DFT-r2SCAN gives CdVO3Cl (space group No. 62) an averaged LO-phonon energy ELO of 50 meV.
r2SCAN+rVV10 and r2SCAN predicts that InSe2 (space group C2/m) has an averaged LO-phonon energy ELO of 22 meV.
r2SCAN+rVV10 and r2SCAN gives InBr3 (indium bromide) (space group No. 12) an averaged LO-phonon energy ELO of 21 meV.
r2SCAN+rVV10 and r2SCAN predicts that Rb3BAs2 (space group No. 15) has an averaged LO-phonon energy ELO of 16 meV.
DFT-r2SCAN gives CdSiN2 (space group No. 122) an averaged LO-phonon energy ELO of 74 meV.
DFT-r2SCAN predicts that beta-K2CrO4 has an averaged LO-phonon energy ELO of 31 meV.
DFT-r2SCAN predicts that BaTaF7 (barium tantalum fluoride) (space group No. 205) has an averaged LO-phonon energy ELO of 36 meV.
DFT-r2SCAN predicts that BaCuScS3 (barium copper scandium sulfide) (space group No. 63) has an averaged LO-phonon energy ELO of 35 meV.
r2SCAN+rVV10 and r2SCAN predicts that RhTe6Br3 (space group R-3c) has an averaged LO-phonon energy ELO of 15 meV.
DFT-r2SCAN predicts that LiYS2 (lithium yttrium sulfide) (space group No. 166) has an averaged LO-phonon energy ELO of 44 meV.
r2SCAN+rVV10 and r2SCAN predicts that TeSe4 (space group No. 9) has an averaged LO-phonon energy ELO of 16 meV.
r2SCAN+rVV10 and r2SCAN gives BaZnOTe (space group P63mc) an averaged LO-phonon energy ELO of 32 meV.
DFT-r2SCAN gives brannerite-type CdV2O6 (space group C2/m) an averaged LO-phonon energy ELO of 69 meV.
r2SCAN+rVV10 and r2SCAN predicts that alpha-TiNBr (space group Pmmn) has an averaged LO-phonon energy ELO of 64 meV.
r2SCAN+rVV10 and r2SCAN predicts that BaSr2S3 (barium strontium sulfide) (space group No. 164) has an averaged LO-phonon energy ELO of 35 meV.
DFT-r2SCAN gives MgScON (space group No. 123) an averaged LO-phonon energy ELO of 85 meV.
DFT-r2SCAN gives scheelite-type AgTcO4 an averaged LO-phonon energy ELO of 29 meV.
DFT-r2SCAN gives Cu4TiS4 (copper titanium sulfide) (space group No. 121) an averaged LO-phonon energy ELO of 43 meV.
DFT-r2SCAN gives Ca3SeS2 (space group No. 164) an averaged LO-phonon energy ELO of 40 meV.
r2SCAN+rVV10 and r2SCAN predicts that SrYAgSe3 (space group Cmcm) has an averaged LO-phonon energy ELO of 23 meV.
r2SCAN+rVV10 and r2SCAN predicts that CsTmCdTe3 (cesium thulium cadmium telluride) (space group No. 63) has an averaged LO-phonon energy ELO of 16 meV.
DFT-r2SCAN predicts that hexagonal Y2O2S has an averaged LO-phonon energy ELO of 61 meV.
DFT-r2SCAN predicts that RhSbSe (space group No. 198) has an averaged LO-phonon energy ELO of 26 meV.
r2SCAN+rVV10 and r2SCAN gives ordered Cd0.25Zn0.75Te (space group No. 215) an averaged LO-phonon energy ELO of 24 meV.